Relaxed structures from a DFT study of Al(CH3CH(CH2)CH3)3 adsorbed on Al/Ni-terminated NiAl(110) precovered with 1.8 CH2CHCH2 per nm²

They can include metastable forms and reference structures, such as a clean host or a free molecule. Learned potentials proposed many of the starting structures, and made any amorphous part.

A slab (Al56C9H15Ni56), relaxed in rev-vdW-DF2 with the first 56 atoms held:
136
Lattice="14.112 0 0 -4.704 11.6418 0 0 0 25" pbc="T T F"
Ni 0 0 6
Ni 7.056 0 6
Al 4.704 0.832 6
Al 11.76 0.832 6
Ni 2.352 1.663 6
Ni 9.408 1.663 6
Al 0 2.495 6
Al 7.056 2.495 6
Ni 4.704 3.326 6
Ni 11.76 3.326 6
Al 2.352 4.158 6
Al 9.408 4.158 6
Ni 0 4.989 6
Ni 7.056 4.989 6
Al -2.352 5.821 6
Al 4.704 5.821 6
Ni 2.352 6.652 6
Ni 9.408 6.652 6
Al 0 7.484 6
Al 7.056 7.484 6
Ni -2.352 8.316 6
Ni 4.704 8.316 6
Al 2.352 9.147 6
Al 9.408 9.147 6
Ni 0 9.979 6
Ni 7.056 9.979 6
Al -2.352 10.81 6
Al 4.704 10.81 6
Ni 3.528 0 8.037
Ni 10.584 0 8.037
Al 1.176 0.832 8.037
Al 8.232 0.832 8.037
Ni 5.88 1.663 8.037
Ni 12.936 1.663 8.037
Al 3.528 2.495 8.037
Al 10.584 2.495 8.037
Ni 1.176 3.326 8.037
Ni 8.232 3.326 8.037
Al -1.176 4.158 8.037
Al 5.88 4.158 8.037
Ni 3.528 4.989 8.037
Ni 10.584 4.989 8.037
Al 1.176 5.821 8.037
Al 8.232 5.821 8.037
Ni -1.176 6.652 8.037
Ni 5.88 6.652 8.037
Al 3.528 7.484 8.037
Al 10.584 7.484 8.037
Ni 1.176 8.316 8.037
Ni 8.232 8.316 8.037
Al -1.176 9.147 8.037
Al 5.88 9.147 8.037
Ni -3.528 9.979 8.037
Ni 3.528 9.979 8.037
Al 1.176 10.81 8.037
Al 8.232 10.81 8.037
Ni 0.008 0.017 10.039
Ni 2.331 1.66 10.024
Al 2.339 4.16 10.042
Al 9.43 4.17 10.008
Ni 0.008 4.994 10.034
Ni 7.052 4.993 10.023
Al -2.342 5.841 10.045
Ni 2.347 6.644 10.035
Ni 9.403 6.677 10.044
Ni -2.357 8.336 10.043
Al 2.323 9.142 10.025
Ni -0.026 9.986 10.018
Al -2.357 10.816 10.039
Al 4.716 0.849 10.106
Al 11.777 0.842 10.106
Ni 9.404 1.631 10.121
Al -0.018 2.487 10.105
Al 7.033 2.474 10.12
Ni 4.694 3.327 10.074
Ni 11.79 3.325 10.06
Al 4.719 5.838 10.105
Al -0.008 7.487 10.062
Al 7.045 7.475 10.125
Ni 4.699 8.293 10.057
Al 9.406 9.134 10.076
Ni 7.068 9.964 10.063
Al 4.714 10.82 10.096
Ni 7.077 0.025 10.15
Ni 8.297 3.387 11.916
Ni 3.428 9.913 11.942
Ni 1.163 3.376 11.988
Ni 3.474 4.982 11.967
Ni 10.615 5.039 11.968
Ni -1.177 6.697 12
Ni 1.134 8.317 11.991
Ni -3.49 10.014 11.983
Al 8.306 10.758 12.04
Ni -1.236 11.633 11.978
Al 3.435 2.509 12.129
Al 10.578 2.593 12.075
Al -1.171 4.249 12.142
Al 5.876 4.194 12.096
Al 8.287 5.775 12.072
Al 3.451 7.479 12.147
Al 5.793 9.203 12.056
Al 1.11 10.785 12.105
Ni 6.024 11.619 12.148
Al 1.175 0.85 12.168
Ni 5.761 1.737 12.233
Al 1.159 5.842 12.214
Al 10.6 7.51 12.159
Ni 8.219 8.287 12.167
Al -1.183 9.164 12.218
Al 8.296 0.792 12.276
Ni 12.935 1.741 12.255
Ni 5.857 6.682 12.268
C 11.184 0.039 14.135
C 6.326 1.178 14.245
C 11.803 1.365 14.174
C 5.71 2.449 14.229
C 6.545 7.769 14.196
C 7.975 8.039 14.184
C 7.781 0.971 14.279
C 13.191 1.611 14.306
C 5.95 6.487 14.322
H 11.128 2.209 14.392
H 5.886 8.635 14.379
H 5.688 0.327 14.509
H 6.34 3.309 14.489
H 7.148 10.898 14.528
H -0.285 0.777 14.623
H 4.679 2.535 14.584
H 8.585 7.217 14.584
H 8.264 8.989 14.646
H 5.507 11.627 14.636
H 8.329 1.827 14.701
H -0.594 2.584 14.676
H 6.6 5.675 14.663
H 4.926 6.427 14.696
H 8.063 0.034 14.78

A slab (Al56C9H15Ni56), relaxed in rev-vdW-DF2 with the first 56 atoms held:
136
Lattice="14.112 0 0 -4.704 11.6418 0 0 0 25" pbc="T T F"
Ni 0 0 6
Ni 7.056 0 6
Al 4.704 0.832 6
Al 11.76 0.832 6
Ni 2.352 1.663 6
Ni 9.408 1.663 6
Al 0 2.495 6
Al 7.056 2.495 6
Ni 4.704 3.326 6
Ni 11.76 3.326 6
Al 2.352 4.158 6
Al 9.408 4.158 6
Ni 0 4.989 6
Ni 7.056 4.989 6
Al -2.352 5.821 6
Al 4.704 5.821 6
Ni 2.352 6.652 6
Ni 9.408 6.652 6
Al 0 7.484 6
Al 7.056 7.484 6
Ni -2.352 8.316 6
Ni 4.704 8.316 6
Al 2.352 9.147 6
Al 9.408 9.147 6
Ni 0 9.979 6
Ni 7.056 9.979 6
Al -2.352 10.81 6
Al 4.704 10.81 6
Ni 3.528 0 8.037
Ni 10.584 0 8.037
Al 1.176 0.832 8.037
Al 8.232 0.832 8.037
Ni 5.88 1.663 8.037
Ni 12.936 1.663 8.037
Al 3.528 2.495 8.037
Al 10.584 2.495 8.037
Ni 1.176 3.326 8.037
Ni 8.232 3.326 8.037
Al -1.176 4.158 8.037
Al 5.88 4.158 8.037
Ni 3.528 4.989 8.037
Ni 10.584 4.989 8.037
Al 1.176 5.821 8.037
Al 8.232 5.821 8.037
Ni -1.176 6.652 8.037
Ni 5.88 6.652 8.037
Al 3.528 7.484 8.037
Al 10.584 7.484 8.037
Ni 1.176 8.316 8.037
Ni 8.232 8.316 8.037
Al -1.176 9.147 8.037
Al 5.88 9.147 8.037
Ni -3.528 9.979 8.037
Ni 3.528 9.979 8.037
Al 1.176 10.81 8.037
Al 8.232 10.81 8.037
Ni 2.33 1.652 10.024
Al 2.339 4.158 10.039
Al 9.434 4.169 10.017
Ni 0 4.995 10.027
Ni 7.074 4.986 10.023
Al -2.349 5.828 10.044
Al 4.713 5.807 10.04
Ni 9.416 6.656 10.048
Al 7.066 7.483 10.037
Ni -2.352 8.317 10.036
Ni 4.697 8.317 10.024
Al 9.415 9.141 10.043
Ni -0.007 9.956 10.046
Ni 7.05 9.997 10.026
Al -2.365 10.808 10.034
Ni -0.004 0.022 10.052
Al 4.718 0.841 10.09
Al 11.778 0.845 10.104
Ni 9.406 1.615 10.13
Al -0.014 2.491 10.104
Al 7.039 2.463 10.13
Ni 4.693 3.308 10.075
Ni 11.793 3.315 10.06
Ni 2.343 6.665 10.07
Al 0.01 7.493 10.095
Al 2.327 9.135 10.092
Al 4.713 10.794 10.146
Ni 2.416 11.634 10.214
Ni 8.315 3.418 11.922
Ni 1.167 3.373 11.992
Ni 3.507 4.988 11.963
Ni 10.592 5.034 11.983
Ni 5.936 6.643 11.964
Ni -1.225 6.674 11.98
Ni 8.239 8.281 11.971
Ni -3.544 9.99 11.984
Ni -1.258 11.636 11.969
Al 3.433 2.504 12.121
Al 10.585 2.591 12.077
Al -1.174 4.241 12.147
Al 5.877 4.2 12.115
Al 1.166 5.818 12.145
Al 3.627 7.407 12.087
Al 5.909 9.123 12.103
Al -1.253 9.179 12.147
Ni 3.471 9.819 12.099
Al 8.28 10.719 12.066
Al 1.068 10.842 12.055
Ni 6.019 11.627 12.133
Al 1.165 0.841 12.162
Ni 5.767 1.742 12.231
Ni 12.937 1.722 12.248
Al 8.25 5.827 12.213
Al 10.575 7.506 12.205
Ni 1.08 8.324 12.247
Al 8.306 0.806 12.295
C 3.296 9.073 14.017
C 11.189 0.027 14.12
C 6.332 1.273 14.244
C 11.819 1.347 14.171
C 5.69 2.53 14.196
C 1.836 9.052 14.167
C 7.796 1.102 14.282
C 13.21 1.579 14.298
C 1.075 7.865 14.277
H 11.153 2.196 14.395
H 6.298 3.409 14.447
H 3.756 8.128 14.365
H 1.605 6.943 14.544
H 3.806 9.898 14.534
H 1.352 9.99 14.465
H 7.138 10.87 14.505
H 5.71 0.426 14.552
H -0.274 0.737 14.611
H 8.314 2.008 14.634
H 4.658 2.602 14.551
H 5.509 11.621 14.618
H -0.565 2.548 14.669
H 0.056 7.921 14.663
H 8.103 0.236 14.887

A slab (Al56C9H15Ni56), relaxed in rev-vdW-DF2 with the first 56 atoms held:
136
Lattice="14.112 0 0 -4.704 11.6418 0 0 0 25" pbc="T T F"
Ni 0 0 6
Ni 7.056 0 6
Al 4.704 0.832 6
Al 11.76 0.832 6
Ni 2.352 1.663 6
Ni 9.408 1.663 6
Al 0 2.495 6
Al 7.056 2.495 6
Ni 4.704 3.326 6
Ni 11.76 3.326 6
Al 2.352 4.158 6
Al 9.408 4.158 6
Ni 0 4.989 6
Ni 7.056 4.989 6
Al -2.352 5.821 6
Al 4.704 5.821 6
Ni 2.352 6.652 6
Ni 9.408 6.652 6
Al 0 7.484 6
Al 7.056 7.484 6
Ni -2.352 8.316 6
Ni 4.704 8.316 6
Al 2.352 9.147 6
Al 9.408 9.147 6
Ni 0 9.979 6
Ni 7.056 9.979 6
Al -2.352 10.81 6
Al 4.704 10.81 6
Ni 3.528 0 8.037
Ni 10.584 0 8.037
Al 1.176 0.832 8.037
Al 8.232 0.832 8.037
Ni 5.88 1.663 8.037
Ni 12.936 1.663 8.037
Al 3.528 2.495 8.037
Al 10.584 2.495 8.037
Ni 1.176 3.326 8.037
Ni 8.232 3.326 8.037
Al -1.176 4.158 8.037
Al 5.88 4.158 8.037
Ni 3.528 4.989 8.037
Ni 10.584 4.989 8.037
Al 1.176 5.821 8.037
Al 8.232 5.821 8.037
Ni -1.176 6.652 8.037
Ni 5.88 6.652 8.037
Al 3.528 7.484 8.037
Al 10.584 7.484 8.037
Ni 1.176 8.316 8.037
Ni 8.232 8.316 8.037
Al -1.176 9.147 8.037
Al 5.88 9.147 8.037
Ni -3.528 9.979 8.037
Ni 3.528 9.979 8.037
Al 1.176 10.81 8.037
Al 8.232 10.81 8.037
Ni 2.33 1.652 10.024
Al 2.339 4.158 10.039
Al 9.434 4.169 10.017
Ni 0 4.995 10.027
Ni 7.073 4.987 10.022
Al -2.349 5.828 10.044
Al 4.713 5.808 10.04
Ni 9.415 6.656 10.048
Al 7.065 7.483 10.037
Ni -2.352 8.317 10.036
Ni 4.697 8.319 10.025
Al 9.415 9.141 10.043
Ni -0.007 9.956 10.046
Ni 7.049 9.997 10.027
Al -2.365 10.807 10.034
Ni -0.004 0.022 10.051
Al 4.718 0.84 10.09
Al 11.778 0.845 10.104
Ni 9.406 1.615 10.131
Al -0.014 2.491 10.104
Al 7.039 2.463 10.131
Ni 4.693 3.308 10.075
Ni 11.794 3.315 10.059
Ni 2.341 6.664 10.069
Al 0.01 7.492 10.095
Al 2.328 9.135 10.092
Al 4.712 10.794 10.147
Ni 2.415 11.635 10.213
Ni 8.314 3.42 11.922
Ni 1.168 3.372 11.992
Ni 3.508 4.987 11.963
Ni 10.592 5.034 11.983
Ni 5.935 6.644 11.964
Ni -1.225 6.673 11.98
Ni 8.239 8.282 11.972
Ni -3.543 9.99 11.984
Ni -1.258 11.634 11.969
Al 3.435 2.504 12.121
Al 10.585 2.592 12.076
Al -1.174 4.241 12.147
Al 5.878 4.2 12.113
Al 1.167 5.817 12.146
Al 3.626 7.406 12.083
Al 5.906 9.123 12.105
Al -1.251 9.177 12.147
Ni 3.468 9.822 12.103
Al 8.28 10.72 12.067
Al 1.068 10.84 12.056
Ni 6.018 11.627 12.133
Al 1.165 0.841 12.162
Ni 5.767 1.739 12.231
Ni 12.937 1.724 12.248
Al 8.249 5.828 12.213
Al 10.574 7.506 12.205
Ni 1.087 8.319 12.246
Al 8.306 0.807 12.294
C 3.288 9.098 14.028
C 11.191 0.022 14.12
C 6.339 1.272 14.245
C 11.813 1.345 14.171
C 5.672 2.515 14.199
C 1.828 9.046 14.171
C 7.806 1.128 14.28
C 13.203 1.585 14.299
C 1.09 7.844 14.274
H 11.141 2.191 14.394
H 3.767 8.164 14.378
H 6.26 3.407 14.452
H 1.638 6.932 14.539
H 3.775 9.937 14.544
H 1.322 9.973 14.468
H 7.144 10.868 14.503
H 5.735 0.411 14.551
H -0.277 0.747 14.613
H 8.308 2.05 14.613
H 4.638 2.565 14.552
H 5.511 11.61 14.617
H -0.579 2.557 14.671
H 0.07 7.879 14.659
H 8.132 0.279 14.898

A slab (Al57C21H42Ni56), relaxed in rev-vdW-DF2 with the first 56 atoms held:
176
Lattice="14.112 0 0 -4.704 11.6418 0 0 0 25" pbc="T T F"
Ni 0 0 6
Ni 7.056 0 6
Al 4.704 0.832 6
Al 11.76 0.832 6
Ni 2.352 1.663 6
Ni 9.408 1.663 6
Al 0 2.495 6
Al 7.056 2.495 6
Ni 4.704 3.326 6
Ni 11.76 3.326 6
Al 2.352 4.158 6
Al 9.408 4.158 6
Ni 0 4.989 6
Ni 7.056 4.989 6
Al -2.352 5.821 6
Al 4.704 5.821 6
Ni 2.352 6.652 6
Ni 9.408 6.652 6
Al 0 7.484 6
Al 7.056 7.484 6
Ni -2.352 8.316 6
Ni 4.704 8.316 6
Al 2.352 9.147 6
Al 9.408 9.147 6
Ni 0 9.979 6
Ni 7.056 9.979 6
Al -2.352 10.81 6
Al 4.704 10.81 6
Ni 3.528 0 8.037
Ni 10.584 0 8.037
Al 1.176 0.832 8.037
Al 8.232 0.832 8.037
Ni 5.88 1.663 8.037
Ni 12.936 1.663 8.037
Al 3.528 2.495 8.037
Al 10.584 2.495 8.037
Ni 1.176 3.326 8.037
Ni 8.232 3.326 8.037
Al -1.176 4.158 8.037
Al 5.88 4.158 8.037
Ni 3.528 4.989 8.037
Ni 10.584 4.989 8.037
Al 1.176 5.821 8.037
Al 8.232 5.821 8.037
Ni -1.176 6.652 8.037
Ni 5.88 6.652 8.037
Al 3.528 7.484 8.037
Al 10.584 7.484 8.037
Ni 1.176 8.316 8.037
Ni 8.232 8.316 8.037
Al -1.176 9.147 8.037
Al 5.88 9.147 8.037
Ni -3.528 9.979 8.037
Ni 3.528 9.979 8.037
Al 1.176 10.81 8.037
Al 8.232 10.81 8.037
Ni 0.009 0.012 10.042
Ni 7.05 0.002 10.037
Ni 2.358 1.664 10.028
Ni 9.401 1.661 10.021
Ni 4.72 3.316 10.046
Ni 11.755 3.294 10.037
Al 9.391 4.144 10.03
Ni 7.046 4.982 10.023
Al 4.698 5.815 10.011
Ni 9.403 6.641 10.039
Ni -2.345 8.314 10.042
Al 2.374 9.145 10.006
Ni 0.028 9.991 10.04
Al -2.328 10.803 10.02
Al 4.698 10.812 10.046
Al 4.722 0.836 10.053
Al 11.781 0.83 10.076
Al -0.014 2.487 10.099
Al 7.057 2.489 10.07
Al 2.347 4.131 10.116
Al -2.319 5.821 10.078
Ni 2.331 6.633 10.077
Al -0.019 7.456 10.131
Al 7.084 7.497 10.133
Ni 4.738 8.317 10.068
Al 9.379 9.134 10.08
Ni 0.06 4.994 10.219
Ni 7.022 9.943 10.16
Ni 10.542 0.008 11.94
Ni 10.513 4.965 11.937
Ni 5.82 6.574 11.935
Ni 1.262 8.423 11.913
Ni -3.475 9.98 11.935
Ni 3.484 9.986 11.941
Ni 3.58 0.001 11.959
Ni 5.885 1.646 12.04
Ni 8.215 3.327 11.997
Ni 3.621 5.002 11.964
Al 10.586 7.473 12.047
Al 1.278 0.755 12.074
Al 3.549 2.501 12.147
Al 10.525 2.502 12.12
Ni 1.126 3.196 12.131
Al -1.278 4.166 12.056
Al 8.208 5.796 12.122
Al 3.542 7.492 12.14
Al -1.156 9.18 12.109
Al 8.279 10.818 12.07
Al 8.223 0.822 12.185
Ni 12.898 1.633 12.238
Al 5.892 4.132 12.202
Al 1.289 5.791 12.298
Ni -1.232 6.687 12.253
Ni 8.295 8.279 12.256
Al 5.789 9.171 12.333
Al 1.2 10.848 12.325
C 0.827 2.6 14.082
C 12.929 1.062 14.245
C -0.617 2.36 14.175
H 8.252 3.343 14.242
C -1.41 7.356 14.247
C -0.598 6.204 14.294
C 0.865 6.224 14.289
C 8.423 7.634 14.264
C 7.733 8.863 14.308
H 1.004 9.88 14.348
C 6.278 8.993 14.355
H 13.61 0.245 14.512
H 1.41 1.74 14.452
H -1.257 3.197 14.479
H 7.858 6.733 14.528
H 1.282 7.218 14.502
H -0.948 8.316 14.508
H 8.33 9.751 14.543
H 11.913 0.946 14.626
Al 5.958 1.083 14.637
H 1.18 3.503 14.594
H -1.091 5.267 14.575
H -2.444 7.262 14.591
H 9.461 7.618 14.604
H 5.763 8.097 14.731
H 4.447 3.169 14.798
H 3.472 1.7 14.862
H 1.338 5.464 14.927
H 5.921 9.902 14.856
H 8.532 0.937 15.019
C 0.864 10.724 15.059
H 10.367 2.497 15.231
H -0.234 10.765 15.21
C 4.383 2.175 15.284
C 8.261 3.053 15.325
C 7.751 1.613 15.423
H 2.928 8.837 15.422
H 3.579 10.485 15.465
H 6.358 4.097 15.625
H 10.096 4.212 15.64
C 9.713 3.187 15.791
H 7.798 5.071 16.018
C 2.991 9.752 16.036
C 7.37 4.056 16.057
C 1.587 10.273 16.352
H 7.681 1.338 16.499
H 0.673 8.297 16.483
H 3.735 4.515 16.634
H 2.296 3.465 16.667
C 4.178 2.378 16.799
H 9.807 2.936 16.862
H 2.586 0.911 17.014
H 3.544 9.505 16.956
H 1.693 11.14 17.034
C 3.306 3.607 17.088
H 7.269 3.784 17.122
C 0.783 9.203 17.102
H 4.208 0.251 17.323
H 5.163 2.56 17.271
H -0.226 9.56 17.358
C 3.572 1.137 17.457
H 1.287 8.908 18.037
H 3.196 3.784 18.17
H 3.426 1.286 18.539

A slab (Al57C21H42Ni56), relaxed in rev-vdW-DF2 with the first 56 atoms held:
176
Lattice="14.112 0 0 -4.704 11.6418 0 0 0 25" pbc="T T F"
Ni 0 0 6
Ni 7.056 0 6
Al 4.704 0.832 6
Al 11.76 0.832 6
Ni 2.352 1.663 6
Ni 9.408 1.663 6
Al 0 2.495 6
Al 7.056 2.495 6
Ni 4.704 3.326 6
Ni 11.76 3.326 6
Al 2.352 4.158 6
Al 9.408 4.158 6
Ni 0 4.989 6
Ni 7.056 4.989 6
Al -2.352 5.821 6
Al 4.704 5.821 6
Ni 2.352 6.652 6
Ni 9.408 6.652 6
Al 0 7.484 6
Al 7.056 7.484 6
Ni -2.352 8.316 6
Ni 4.704 8.316 6
Al 2.352 9.147 6
Al 9.408 9.147 6
Ni 0 9.979 6
Ni 7.056 9.979 6
Al -2.352 10.81 6
Al 4.704 10.81 6
Ni 3.528 0 8.037
Ni 10.584 0 8.037
Al 1.176 0.832 8.037
Al 8.232 0.832 8.037
Ni 5.88 1.663 8.037
Ni 12.936 1.663 8.037
Al 3.528 2.495 8.037
Al 10.584 2.495 8.037
Ni 1.176 3.326 8.037
Ni 8.232 3.326 8.037
Al -1.176 4.158 8.037
Al 5.88 4.158 8.037
Ni 3.528 4.989 8.037
Ni 10.584 4.989 8.037
Al 1.176 5.821 8.037
Al 8.232 5.821 8.037
Ni -1.176 6.652 8.037
Ni 5.88 6.652 8.037
Al 3.528 7.484 8.037
Al 10.584 7.484 8.037
Ni 1.176 8.316 8.037
Ni 8.232 8.316 8.037
Al -1.176 9.147 8.037
Al 5.88 9.147 8.037
Ni -3.528 9.979 8.037
Ni 3.528 9.979 8.037
Al 1.176 10.81 8.037
Al 8.232 10.81 8.037
Ni 7.057 0.026 10.03
Ni 9.419 1.662 10.043
Ni 4.72 3.332 10.026
Ni 7.078 4.97 10.022
Al 4.724 5.836 10.028
Ni 9.399 6.605 10.011
Al 7.057 7.481 10.036
Al 9.384 9.128 10.022
Al 2.372 9.167 10.01
Ni 0.007 9.995 10.009
Ni 7.025 9.965 10.047
Al -2.348 10.79 10.034
Al 4.707 10.817 10.043
Ni 9.402 11.632 10.021
Al 4.711 0.839 10.057
Al 11.784 0.825 10.09
Ni 2.329 1.672 10.093
Al 0.01 2.51 10.085
Al 7.067 2.498 10.085
Ni 11.76 3.277 10.069
Al 9.41 4.13 10.05
Al 2.351 4.155 10.08
Al -2.332 5.808 10.091
Ni 2.361 6.668 10.146
Al -0.019 7.47 10.126
Ni -2.362 8.283 10.07
Ni 0.061 5.014 10.212
Ni 4.706 8.319 10.17
Ni 3.626 5.026 11.922
Ni 5.922 6.656 11.936
Ni 1.271 8.437 11.904
Ni -3.559 9.907 11.923
Ni 3.508 10.026 11.929
Ni 3.525 0.006 11.961
Ni 5.871 1.68 12.009
Ni 10.513 4.941 11.982
Ni 8.195 8.287 11.96
Ni 5.854 11.631 11.963
Al 1.173 0.676 12.084
Ni 13.035 1.641 12.1
Al 3.548 2.5 12.112
Ni 8.27 3.333 12.054
Al -1.248 4.183 12.07
Al 10.477 7.453 12.096
Al -1.174 9.197 12.109
Al 8.213 10.759 12.103
Al 8.238 0.845 12.186
Al 10.582 2.46 12.223
Ni 1.207 3.315 12.16
Al 5.913 4.171 12.174
Al 8.21 5.801 12.196
Ni -1.311 6.737 12.22
Al 1.169 10.847 12.187
Al 1.236 5.864 12.284
Al 3.564 7.509 12.396
Al 5.889 9.185 12.392
C -0.045 1.539 13.947
C 0.556 2.871 14.109
C 1.965 3.059 14.11
H 5.895 1.827 14.188
C -0.748 6.351 14.229
C -1.428 7.59 14.153
H 0.633 0.733 14.296
H 2.576 2.174 14.345
C 0.722 6.264 14.261
H -0.841 8.486 14.409
H 13.111 1.395 14.467
H 11.304 2.284 14.498
H -0.086 3.657 14.52
H 2.379 3.985 14.511
H 1.17 7.231 14.53
H -2.46 7.646 14.511
H -1.331 5.487 14.572
C 3.758 7.63 14.563
C 5.644 9.278 14.646
Al 8.828 3.388 14.737
H 5.852 7.159 14.742
H 8.353 7.919 14.749
C 5.128 7.984 14.708
H 4.972 10.129 14.786
H 1.097 5.486 14.939
H 7.495 5.627 14.883
H 10.123 6.196 14.853
H 3.498 6.614 14.879
H 3.028 8.393 14.855
H 6.685 9.443 14.931
H 8.075 0.923 15.015
H 11.308 3.931 15.1
C 10.776 2.963 15.199
C 6.141 1.836 15.285
H 5.752 3.99 15.335
C 7.662 1.875 15.409
H 1.304 11.303 15.41
C 8.315 5.2 15.496
H 4.455 0.49 15.686
C 9.408 6.264 15.705
C 8.837 7.686 15.712
C 5.543 0.552 15.865
H 4.371 2.988 15.852
C 5.47 3.073 15.879
H 9.621 8.447 15.88
H 11.639 0.402 15.978
H 9.881 0.525 16.202
H 7.92 1.868 16.492
H 7.834 4.989 16.474
H 8.085 7.79 16.513
C 10.849 0.849 16.606
H -0.948 2.345 16.612
C 10.982 2.375 16.618
H 5.767 3.211 16.933
H 5.715 0.498 16.953
H 10.587 5 17.05
C 10.194 6.022 16.995
H 11.041 6.721 17.089
C 12.343 2.768 17.213
H 12.475 3.861 17.241
H 10.201 2.774 17.297
H 10.954 0.43 17.619
H 9.537 6.172 17.868
H 12.454 2.389 18.242

A slab (Al57C21H42Ni56), relaxed in rev-vdW-DF2 with the first 56 atoms held:
176
Lattice="14.112 0 0 -4.704 11.6418 0 0 0 25" pbc="T T F"
Ni 0 0 6
Ni 7.056 0 6
Al 4.704 0.832 6
Al 11.76 0.832 6
Ni 2.352 1.663 6
Ni 9.408 1.663 6
Al 0 2.495 6
Al 7.056 2.495 6
Ni 4.704 3.326 6
Ni 11.76 3.326 6
Al 2.352 4.158 6
Al 9.408 4.158 6
Ni 0 4.989 6
Ni 7.056 4.989 6
Al -2.352 5.821 6
Al 4.704 5.821 6
Ni 2.352 6.652 6
Ni 9.408 6.652 6
Al 0 7.484 6
Al 7.056 7.484 6
Ni -2.352 8.316 6
Ni 4.704 8.316 6
Al 2.352 9.147 6
Al 9.408 9.147 6
Ni 0 9.979 6
Ni 7.056 9.979 6
Al -2.352 10.81 6
Al 4.704 10.81 6
Ni 3.528 0 8.037
Ni 10.584 0 8.037
Al 1.176 0.832 8.037
Al 8.232 0.832 8.037
Ni 5.88 1.663 8.037
Ni 12.936 1.663 8.037
Al 3.528 2.495 8.037
Al 10.584 2.495 8.037
Ni 1.176 3.326 8.037
Ni 8.232 3.326 8.037
Al -1.176 4.158 8.037
Al 5.88 4.158 8.037
Ni 3.528 4.989 8.037
Ni 10.584 4.989 8.037
Al 1.176 5.821 8.037
Al 8.232 5.821 8.037
Ni -1.176 6.652 8.037
Ni 5.88 6.652 8.037
Al 3.528 7.484 8.037
Al 10.584 7.484 8.037
Ni 1.176 8.316 8.037
Ni 8.232 8.316 8.037
Al -1.176 9.147 8.037
Al 5.88 9.147 8.037
Ni -3.528 9.979 8.037
Ni 3.528 9.979 8.037
Al 1.176 10.81 8.037
Al 8.232 10.81 8.037
Ni 7.069 0.008 10.016
Al 4.729 0.832 10.024
Ni 2.36 1.674 10.033
Ni 9.406 1.673 10.042
Ni 4.705 3.337 10.031
Ni 11.752 3.328 10.017
Ni -0.008 4.961 10.047
Ni 7.068 4.998 10.049
Al 11.734 5.804 10.043
Ni 9.388 6.637 10.031
Al 7.044 7.485 10.007
Ni -2.351 8.3 10.041
Ni 0.007 9.978 10.047
Al 4.719 10.811 10.011
Al 11.754 0.832 10.053
Al 0.023 2.498 10.075
Al 7.066 2.503 10.057
Al 2.337 4.154 10.105
Al 9.403 4.154 10.056
Al 4.692 5.795 10.111
Al 0.034 7.487 10.078
Ni 4.677 8.3 10.079
Al 2.334 9.124 10.137
Al 9.444 9.163 10.125
Ni 7.09 9.982 10.06
Al -2.377 10.797 10.078
Ni 2.409 6.664 10.216
Ni 9.379 11.608 10.153
Ni 3.584 0.005 11.932
Ni 12.913 1.667 11.937
Ni -1.237 6.631 11.936
Ni 8.181 8.239 11.911
Ni 3.615 10.072 11.929
Ni 10.534 0.006 11.954
Ni 5.928 1.672 11.977
Ni 8.251 3.332 12.005
Ni 10.515 4.939 12.036
Ni 5.976 6.659 11.951
Al 1.224 0.843 12.066
Al 3.62 2.422 12.07
Al -1.254 4.162 12.125
Ni 3.482 4.876 12.144
Al 1.082 5.832 12.06
Al 10.559 7.44 12.106
Al -1.173 9.136 12.054
Al 5.899 9.15 12.133
Al 1.207 10.851 12.116
Al 8.231 0.852 12.197
Al 10.595 2.484 12.182
Ni 1.132 3.304 12.245
Al 5.899 4.16 12.15
Al 8.252 5.8 12.311
Al 3.646 7.457 12.307
Ni 1.119 8.352 12.262
Ni -3.453 9.948 12.252
Al 8.144 10.824 12.316
C 3.179 4.355 14.114
C 1.738 4.086 14.179
C 1.174 2.788 14.262
H 7.746 6.574 14.308
C 1.773 7.873 14.305
C 3.233 7.95 14.294
C 0.913 8.989 14.264
C -3.241 9.41 14.278
C -4.049 10.565 14.299
C 8.605 10.569 14.338
H 10.629 1.463 14.531
H 1.852 1.973 14.542
H 3.781 3.514 14.494
H 1.081 4.919 14.46
H 3.615 8.963 14.49
H 1.333 9.967 14.526
H -3.541 11.513 14.511
H 0.155 2.68 14.639
Al 9.886 4.711 14.646
H 3.485 5.272 14.629
H 1.321 6.916 14.582
H 10.411 8.46 14.567
H -0.115 8.844 14.608
H -2.202 9.516 14.601
H -2.158 6.339 14.739
H 8.163 9.618 14.666
H -1.675 4.664 14.867
H 3.735 7.217 14.942
H 8.168 11.427 14.865
H 8.396 2.644 14.968
H 5.761 5.446 15.131
C 8.443 6.142 15.061
C 11.703 5.396 15.268
H 9.103 7.005 15.282
H 8.633 0.257 15.38
C 9.34 2.943 15.464
H 6.717 3.986 15.479
C 10.255 1.712 15.552
C 6.377 4.944 15.899
C 9.492 0.473 16.037
H 12.126 2.75 16.017
H 6.413 7.703 16.135
H 5.433 11.22 16.056
C 7.547 5.851 16.284
C 11.486 1.954 16.427
H 12.095 1.041 16.526
H 9.04 3.211 16.502
H -0.226 6.559 16.553
H -0.116 4.787 16.727
H 5.731 4.729 16.765
C -2.157 5.577 16.777
H -2.56 7.719 16.817
C 7.016 7.16 16.884
H 9.1 0.637 17.055
H 8.141 5.336 17.065
C -0.654 5.684 17.073
H 10.138 6.721 17.231
H 7.838 7.824 17.194
H 11.576 4.689 17.316
C 11.228 6.802 17.34
H 11.183 2.258 17.443
H 6.378 6.974 17.764
H -0.455 5.804 18.151
H -2.664 6.936 18.411
